Calculated properties

trigonal EuCd2As2 in P-3m1; GGA-PBEsol; calculated band gap: 0.00 eV
tetragonal CoNiAl2 in P4/mmm; SCAN; calculated band gap: 0.00 eV
trigonal ordered Ga0.5Al2.5N2As in P3m1, (0001) in-plane biaxial strain of +3%, no out-of-plane cell relaxation; r²SCAN; calculated band gap: 0.00 eV
trigonal Al6P5As in P3m1, +2% equibiaxial strain in (0001); GW (G₀W₀@PBE); calculated band gap: 2.08 eV